First-principles data

At the HSE06 level, Mg_Al in InAlN2 [Pna2_1] (remark: further charges may be stable) shows a transition level above valence band (0/-1) of 0.60 eV and a transition level below conduction band (0/-1) of 2.18 eV.

At the HSE06 level, the (110) surface of SrGe2O5 [P-1] (ending in 2 O over O, from the bulk band edges) shows an ionization energy of 7.7 eV.

According to r2SCAN, Ca3Ge2P4 [P2_1/c] has a nearest neighbours (Ge–P) of 2.29 Å and a nearest neighbours (Ca–P) of 2.90 Å.

According to r2SCAN+U, the Sr4Mn3O10(100) surface [Cmce] (a half layer of O termination above 2 O and Sr4Mn3O4) has an outer atoms move out from slab middle (O) of -0.28 Å.

At the HSE06 on a learned potential's paths level, Mg migration by the interstitial mechanism in MgGa2SnN4 [I-42m] (charge: 2, path: the easiest) shows a migration barrier of 2.26 eV.

According to r2SCAN, the Fe14CoGe(111) surface [Cmmm] (Fe7Ge termination above Fe7Co and, on the other side, Fe7Co termination above Fe7Ge) has a mean surface energy of 2.38 J/m² and a mean tensile surface stress averaged over directions of 2.0 N/m.

According to r2SCAN, a random alloy of ScPt0.476Ni0.524Sn [P-62m] has a mixing energy of -0.9 meV/atom, an interaction parameter of -0.011 eV per shared site, a density of 8.60 g/cm³ and a volume above Vegard's law of 0.1 %.

According to r2SCAN, a dilute Hf solute in C49 ZrSi2 (remark: it replaces Zr; with a chemical potential of -1.97 eV for the replaced atom) has a heat of solution from its element of -1.68 eV.

At the r2SCAN+rVV10 with HSE06 band edges level, Ni vacancy in O1-NiO2 [P-3m1] (remark: further charges may be stable) shows a zero phonon line (hole capture at charge -1) of 1.75 eV, a relaxation energy (hole capture at charge -1) of 0.15 eV, a mean phonon energy (hole capture at charge -1) of 49 meV, a lower bound on the Huang Rhys factor (hole capture at charge -1) of 3.0, a classical barrier to nonradiative capture (hole capture at charge -1) of 4.33 eV and an emission peak if radiative (hole capture at charge -1) of 1.60 eV.

According to HSE06, the BaMoOF4(010) surface [Pbcm] (3 F termination above Ba, from the bulk band edges) has an electron affinity of 3.2 eV.

According to HSE06, the Ca3GeN3(01-12) surface [R-3] (Ca termination above N, from the bulk band edges) has an electron affinity of 2.1 eV.

At the HSE06 level, the (001) surface of CdAsP [I212121] (ending in 2 As over P, from the bulk band edges) shows an electron affinity of 4.3 eV.

According to r2SCAN+rVV10 with HSE06 band edges, H_i in InSiSe3 [C2/m] has a transition level above valence band (+1/-1) of 0.65 eV and a transition level below conduction band (+1/-1) of 0.61 eV.

At the r2SCAN+rVV10 level, neutral Va_S in Ge2SiS4 [P2_1/c] (site 4e at 0.07 0.19 0.6, S-rich) shows a unrelaxed formation energy of 2.84 eV and a change of net moment of 0.0 μB.

According to HSE06, Ga on Hf's site next to La on Hf's site in HfZrO4 [Pc] (an ordered alloy) (remark: the host may rearrange around Ga_Hf–La_Hf(0)) has a binding energy (positive if they attract) (Ga_Hf(0) + La_Hf(0) → Ga_Hf–La_Hf(0)) of 1.67 eV.

At the r2SCAN level, neutral Va_Ru in h-ZrRuAs (Ru-rich) shows a formation energy of 0.8 eV.